Computed values

Within HISS+SOC, the scandium tantalum sulfide ScTaS₄ (P2/m, monoclinic) (+2.4% biaxial strain in the (100) plane) is found to have a computed direct band gap of 1.346 eV.
Within TASK, the yttrium silver selenide YAgSe₂ (C2/m, monoclinic) (on the lattice of YAgS2) is found to have a me* of 0.84 m₀.
Within PBEsol, ordered Hg₀.₂Zn₀.₈S₀.₄Te₀.₆ (R3m, rhombohedral) is found to have a wavenumber of the lowest-lying optical phonon at the Brillouin zone centre (negative if imaginary) of 19.17 cm^-1.
the titanium iron cobalt silicide TiFeCoSi (P4₂22, tetragonal) was studied in SevenNet-0 (machine-learned potential), where its G_Hill equals 60.31 GPa, its Young's modulus (Voigt–Reuss–Hill average) equals 164.4 GPa, its maximum zone-centre vibrational frequency of the computational cell equals 357.4 cm^-1, its E − E(F4̄3m ordering) equals 125.4 meV atom⁻¹, its Hill-averaged Poisson ratio equals 0.362 and its longitudinal acoustic velocity (polycrystalline average) equals 6.407 km/s.
the strontium carbide Sr₃C (Cmme, orthorhombic) (at 0.5 GPa) was studied in HSE06, where its DOS near EF (about ±0.2 eV) equals 0.711 states/eV per atom.
the copper cadmium aluminum telluride CuCd₂AlTe₄ (I4̄2m, tetragonal) was studied in MACE-MPA-0+D3(BJ) (machine-learned potential), where its G_Hill equals 14.55 GPa, its Young's modulus (Voigt–Reuss–Hill average) equals 39.56 GPa, its stiffness matrix element C11 equals 56.74 GPa, its stiffness matrix element C12 equals 39.71 GPa, its stiffness matrix element C13 equals 42.43 GPa and its stiffness matrix element C33 equals 60.19 GPa.
La₂STeH₂ (P3̄m1, trigonal) was studied in SevenNet-l3i5 (machine-learned potential), where its formation energy per atom equals -1.43 eV per atom.
Within r2SCAN+SOC, Cu2InSn (Pmc21) (remark: doubtful: it includes the strain energy of another functional's geometry) is found to have a formation energy per atom of 0.05 eV per atom.